Crystal & Symmetry & Case & Functional & Remark & Result \\
\hline
tetragonal SrTiO3 & I4/mcm & Na on Sr's site next to Sc on Ti's site, charge -1, spin 1/2, about C1 symmetry, nucleus: O with 2 Ti at 1.90 to 2.08 Å and 2 Sr at 2.64 to 2.67 Å, 2.6 Å from the atom with the most spin & r2SCAN on HSE06 geometries & this charge is never the stable one; some of the distortion may be the host's own; in a test radical the isotropic part was over 25% off the all-electron value & isotropic hyperfine interaction with the oxygen-17 nucleus -20.9 MHz; anisotropic ¹⁷O hyperfine coupling constant b (A∥ = a + 2b) -20.7 MHz \\
monoclinic HfO2 & P21/c & F on O's site next to Mg on Hf's site, charge 0, spin 1/2, on the O site with 3 Hf at a mean 2.08 Å, about C1 symmetry, nucleus: O with 3 Hf at 2.04 to 2.18 Å, 2.64 Å from the atom with the most spin & DD-PBE0 on HSE06 geometries & this charge is never the stable one & isotropic hyperfine interaction with the oxygen-17 nucleus -13.4 MHz; anisotropic ¹⁷O hyperfine coupling constant b (A∥ = a + 2b) -11.4 MHz; spin-up minus spin-down electron count in the atom's Voronoi cell 0.065 electrons \\